Simulation summary

Q: What does r²SCAN give for orthorhombic EuReH9 (space group No. 63)?
A: The minimum rhenium–hydrogen bond distance d_min is 1.65 Å and the minimum europium–hydrogen bond distance d_min is 2.55 Å.

Q: What does r2SCAN+U give for cubic BiCu3Co4O12 (space group No. 204)?
A: The minimum copper–oxygen bond distance d_min is 1.85 Å, the minimum cobalt–oxygen bond distance d_min is 1.92 Å and the minimum bismuth–oxygen bond distance d_min is 2.55 Å.

Task: estimate the r²SCAN result for tetragonal La4W3N10 (space group No. 139).
Answer: minimum tungsten–nitrogen bond distance d_min 2.00 Å and minimum lanthanum–nitrogen bond distance d_min 2.49 Å

Q: What does r²SCAN give for monoclinic Li3Dy2ErSe6 (space group No. 12)?
A: The minimum erbium–selenium bond distance d_min is 2.83 Å, the minimum lithium–selenium bond distance d_min is 2.83 Å and the minimum dysprosium–selenium bond distance d_min is 2.85 Å.

Task: estimate the r²SCAN result for tetragonal Ti9Zn2Ga (space group No. 123).
Answer: minimum titanium–gallium bond distance d_min 2.83 Å, Ti–Ti nearest-neighbor distance 2.83 Å and minimum titanium–zinc bond distance d_min 2.83 Å

Q: What does r2SCAN+rVV10 give for hexagonal Ba4NiRh2Zn (space group No. 187)?
A: The minimum nickel–rhodium bond distance d_min is 2.51 Å, the minimum rhodium–zinc bond distance d_min is 2.51 Å and the minimum barium–rhodium bond distance d_min is 3.21 Å.

Q: What does r2SCAN+rVV10 give for triclinic C15H13Br2ClN2O3 (space group No. 2)?
A: The minimum hydrogen–oxygen bond distance d_min is 0.98 Å, the minimum hydrogen–nitrogen bond distance d_min is 1.03 Å, the minimum carbon–hydrogen bond distance d_min is 1.08 Å, the minimum carbon–oxygen bond distance d_min is 1.23 Å, the minimum carbon–nitrogen bond distance d_min is 1.29 Å and the C–C nearest-neighbor distance is 1.38 Å.

Task: estimate the r²SCAN result for orthorhombic Y6NiCu2 (space group No. 71).
Answer: Cu–Cu nearest-neighbor distance 2.26 Å, minimum yttrium–copper bond distance d_min 2.77 Å and minimum yttrium–nickel bond distance d_min 2.88 Å

Task: estimate the r2SCAN+rVV10 result for monoclinic CuPO4 (space group No. 9).
Answer: minimum phosphorus–oxygen bond distance d_min 1.52 Å and minimum copper–oxygen bond distance d_min 1.82 Å

Q: What does r²SCAN give for CaLaYAg (space group P4mm)?
A: The minimum yttrium–silver bond distance d_min is 3.09 Å, the minimum calcium–silver bond distance d_min is 3.24 Å and the La–La nearest-neighbor distance is 3.68 Å.

Q: What does r²SCAN give for tetragonal LaPd4Sb2 (space group No. 136)?
A: The minimum palladium–antimony bond distance d_min is 2.69 Å and the minimum lanthanum–antimony bond distance d_min is 3.20 Å.

Task: estimate the r²SCAN result for orthorhombic ScCm2TaO7 (space group No. 74).
Answer: minimum tantalum–oxygen bond distance d_min 1.98 Å, minimum scandium–oxygen bond distance d_min 2.10 Å and minimum Cm–O interatomic distance 2.25 Å

Task: estimate the r2SCAN+rVV10 result for Cs3Sc2HfTe6 (space group C2/m).
Answer: minimum hafnium–tellurium bond distance d_min 2.92 Å, minimum scandium–tellurium bond distance d_min 2.96 Å and minimum cesium–tellurium bond distance d_min 3.72 Å

Q: What does r²SCAN give for monoclinic Ta4Nb3Mo4 (space group No. 12)?
A: The minimum niobium–molybdenum bond distance d_min is 2.75 Å and the minimum tantalum–molybdenum bond distance d_min is 2.76 Å.

Task: estimate the r2SCAN+U result for trigonal Ba3Mn2PuO9 (space group No. 164).
Answer: minimum manganese–oxygen bond distance d_min 1.95 Å, minimum plutonium–oxygen bond distance d_min 2.16 Å and minimum barium–oxygen bond distance d_min 2.76 Å

Q: What does r²SCAN give for hexagonal Hf2Fe3Ir (space group No. 194)?
A: The Fe–Fe nearest-neighbor distance is 2.40 Å, the minimum iron–iridium bond distance d_min is 2.56 Å and the minimum hafnium–iridium bond distance d_min is 2.91 Å.

Q: What does r²SCAN give for tetragonal Mg4NiPd (space group No. 123)?
A: The minimum magnesium–nickel bond distance d_min is 2.65 Å and the minimum magnesium–palladium bond distance d_min is 2.71 Å.

Task: estimate the r2SCAN+rVV10 result for La8As3PTe4 (space group R-3m).
Answer: minimum lanthanum–phosphorus bond distance d_min 3.00 Å, minimum lanthanum–arsenic bond distance d_min 3.04 Å and minimum lanthanum–tellurium bond distance d_min 3.27 Å

Q: What does r2SCAN+U give for orthorhombic BiMnO4 (space group No. 63)?
A: The minimum manganese–oxygen bond distance d_min is 1.67 Å and the minimum bismuth–oxygen bond distance d_min is 2.30 Å.

Task: estimate the r²SCAN result for tetragonal Cu4Zn3 (space group No. 139).
Answer: Cu–Cu nearest-neighbor distance 2.49 Å and minimum copper–zinc bond distance d_min 2.51 Å

Q: What does r²SCAN give for Ba3Ir2O7 (space group I4/mmm)?
A: The minimum iridium–oxygen bond distance d_min is 2.01 Å and the minimum barium–oxygen bond distance d_min is 2.69 Å.

Q: What does r²SCAN give for orthorhombic Sc2ZrNi4Si4 (space group No. 71)?
A: The minimum nickel–silicon bond distance d_min is 2.34 Å, the minimum scandium–silicon bond distance d_min is 2.73 Å and the minimum zirconium–silicon bond distance d_min is 2.74 Å.

Task: estimate the r²SCAN result for tetragonal URu4B4 (space group No. 142).
Answer: B–B nearest-neighbor distance 1.78 Å, minimum ruthenium–boron bond distance d_min 2.13 Å and minimum uranium–ruthenium bond distance d_min 2.90 Å

Q: What does r²SCAN give for tetragonal Ag2Zn5Ga (space group No. 107)?
A: The minimum zinc–gallium bond distance d_min is 2.59 Å, the Zn–Zn nearest-neighbor distance is 2.70 Å and the minimum silver–zinc bond distance d_min is 2.72 Å.